Simulation summary

We ran r2SCAN+rVV10 on a surface Y atom (bonded to 6 O; 1.0 Å below the surface's top heavy atom; one of 4 alike) of pristine bixbyite-type Y₂O₃(111) and found that its smallest bond length d(Y–O) is 2.20 angstrom and its largest bond length d(Y–O) is 2.41 angstrom.